First-principles data

Task: estimate the r²SCAN+rVV10 result for VBSe3 in R-3.
Answer: rms displacement of V along c at 298 K 0.108 Å, rms thermal displacement of V atoms normal to the c axis at 298 K 0.085 Å, rms displacement of B along c at 298 K 0.101 Å, rms thermal displacement of B atoms normal to the c axis at 298 K 0.090 Å, rms displacement of Se along c at 298 K 0.100 Å and rms thermal displacement of Se atoms normal to the c axis at 298 K 0.084 Å

Q: What does r²SCAN give for potassium tetrafluoroberyllate (K2BeF4) in Pnma?
A: The static dielectric constant is 6.7.